Computed values

* CdPb2S3 (cadmium lead sulfide) [Immm], (001) biaxial strain, ε∥ = +1.6%, ε⊥ = 0: PBEsol calculated energy band gap 0.44 eV
* Cs3AgAuI (cesium silver gold iodide) [I4/mmm]: PBEsol bulk modulus K 12 GPa
* Zr2Te (zirconium telluride) [P-3m1]: SevenNet-l3i5 (machine-learned potential) lowest zone-center optical phonon frequency (negative if imaginary) 102.3 cm-1
* CdNbAu2 intermetallic [P4/mmm]: optB86b-vdW lowest zone-center optical phonon frequency (negative if imaginary) 72.62 cm-1
* chalcopyrite ZnGeAs2 [I-42d], under uniaxial strain of -3% in the [100] direction: PBEsol+D3(BJ) calculated energy band gap 0.29 eV; vs observed: unstrained ZnGeAs2 (chalcopyrite, I-42d): band gap = 1.15 eV (300 K)
* ZrNb2W3 intermetallic [P4/mmm]: r2SCAN electronic density of states near the Fermi level (within about 0.2 eV) 0.981 states/eV per atom
* Fe2Rh [Fd-3m]: r2SCAN formation energy from the elements 0.02 eV/atom
* Na5InO4 (sodium indium oxide) [P2/m]: r2SCAN crystal density 3.785 g/cc, mean NN distance 2.215 Å, lattice parameter a 5.870 Å, lattice parameter b 3.587 Å, length of lattice vector c 6.125 Å, lattice parameter β (conventional cell) 92.06 °
* Mg2Cd5STe6 [R3m], under biaxial strain of +2.4% in the (0001) plane: HSE06 atomic volume 34.3 Å³/atom
* ordered ZnS0.25Se0.75 [P-4m2]: PBEsol formation energy from the elements -0.70 eV/atom
* TlMgInI2Br4 [C2], cell parameters taken from TlCdInI2Br4: PBEsol calculated energy band gap 2.05 eV
* ZrSi3C4 [Amm2]: GFN1-xTB (tight binding) G_VRH 69.46 GPa, VRH Young's modulus 183.8 GPa, Poisson's ratio (Voigt–Reuss–Hill average) 0.323, longitudinal wave velocity of the polycrystalline aggregate 8.452 km/s, speed of sound (shear waves, polycrystal) 4.319 km/s
* Pb3Si11 [I-4m2]: PBEsol elastic constant C33 101.9 GPa, elastic constant C44 44.82 GPa, Poisson's ratio (Voigt–Reuss–Hill average) 0.287, longitudinal wave velocity of the polycrystalline aggregate 4.995 km/s, speed of sound (shear waves, polycrystal) 2.729 km/s, θD from elastic constants 316.4 K
* Hg2AlBiO6 (mercury aluminum bismuth oxide) [R3], cell parameters taken from Cd2AlBiO6: PBEsol (remark: without LO-TO splitting) ω_max(Γ) 600 cm-1
* GaAlWO6 (gallium aluminum tungsten oxide) [P-31c], cell parameters taken from InAlWO6: PBEsol (remark: without LO-TO splitting) ω_max(Γ) 748 cm-1
* NiAuBi3 intermetallic [P2_1/m], shear strain of +6.75% between the [010] and [001] directions: r2SCAN mean NN distance 2.734 Å, min. Ni–1NN distance 2.600 Å, maximum distance from Ni to its first-shell neighbors 2.856 Å